Simulation summary

| compound | symmetry | system | theory | remark | result |
|---|---|---|---|---|---|
| monoclinic Sn2STe | Cm, monoclinic | -1% axial strain in the [100] direction | PET-MAD-S 1.6 (machine-learned potential) | - | energy relative to the unstrained cell 0.211 meV/atom; uniaxial stress, positive in tension -0.223 GPa |
| MoNbTi2O8 | C2/m | -2% biaxial strain in the (010) plane | SevenNet-0 (machine-learned potential) | - | energy relative to the unstrained cell 8.419 meV/atom; mean in-plane stress, positive in tension -5.896 GPa |
| cubic TaRu3 | Pm-3m, cubic | +0.5% axial strain in the [110] direction | PET-OMat-S (machine-learned potential) | - | energy relative to the unstrained cell 0.347 meV/atom; uniaxial stress, positive in tension 1.493 GPa |
| tetragonal Ti2TaNi2Al11 | P4mm, tetragonal | +1% biaxial strain parallel to (100) | EAM (force field) | - | energy relative to the unstrained cell 0.522 meV/atom; mean in-plane stress, positive in tension 0.479 GPa |
| cubic Pb2HfRuO6 | Fm-3m, cubic | under uniaxial strain of +2.25% in the [110] direction, other dimensions fixed | MACE-MPA-0 (machine-learned potential) | - | energy relative to the unstrained cell 4.888 meV/atom; uniaxial stress, positive in tension 4.907 GPa |
| tetragonal NbV4Si3 | I4/mcm, tetragonal | +3.6% biaxial strain parallel to (001) | DFT (r2SCAN) | doubtful | energy relative to the unstrained cell 45.74 meV/atom |
| hexagonal Zr2Mo2C3Si | P63mc, hexagonal | -2% axial strain in the [0001] direction | PET-MAD-S 1.6 (machine-learned potential) | - | energy relative to the unstrained cell 3.139 meV/atom; uniaxial stress, positive in tension -3.953 GPa |
| monoclinic ZrTiSe4 | P2/m, monoclinic | -0.75% biaxial strain parallel to (100) | PBE+D3(BJ) | - | energy relative to the unstrained cell 1.147 meV/atom; mean in-plane stress, positive in tension -0.983 GPa |
| tetragonal Mg4STe3 | P-4m2, tetragonal | +0.75% biaxial strain parallel to (001) | DFT (PBEsol) | - | energy relative to the unstrained cell 0.267 meV/atom; mean in-plane stress, positive in tension 0.219 GPa |
| HfVO4 | P21 | +3% biaxial strain in the (010) plane | DFT (PBE) | doubtful | energy relative to the unstrained cell 13.60 meV/atom |
| orthorhombic ZrTi3O8 | C222, orthorhombic | +3% axial strain in the [001] direction | rigid-ion Morse (force field) | - | energy relative to the unstrained cell 7.272 meV/atom; uniaxial stress, positive in tension 6.418 GPa |
| trigonal In5GaN6 | P3m1, trigonal | +1% axial strain in the [0001] direction | GFN1-xTB (tight binding) | - | energy relative to the unstrained cell 0.570 meV/atom; uniaxial stress, positive in tension 1.107 GPa |
| rhombohedral LiSbS2 | R-3m, rhombohedral | under uniaxial strain of +2% in the [11-20] direction, other dimensions fixed | PBEsol+D3 | - | energy relative to the unstrained cell 2.635 meV/atom; uniaxial stress, positive in tension 2.082 GPa |
| GeSc2SeTe3 | Imm2 | +3% uniaxial strain along [001], other dimensions held | DFT (PBEsol) | - | energy relative to the unstrained cell 6.811 meV/atom; uniaxial stress, positive in tension 2.296 GPa |
| rhombohedral Co3NiGeSi3 | R3, rhombohedral | -1% biaxial strain parallel to (0001) | PET-OMat-S (machine-learned potential) | - | energy relative to the unstrained cell 2.493 meV/atom; mean in-plane stress, positive in tension -3.579 GPa |
| trigonal InAlN2 | P3m1, trigonal | (0001)-plane biaxial strain: +1%, cell clamped out of plane | PET-OMAD-S (machine-learned potential) | - | energy relative to the unstrained cell 3.004 meV/atom; mean in-plane stress, positive in tension 3.618 GPa |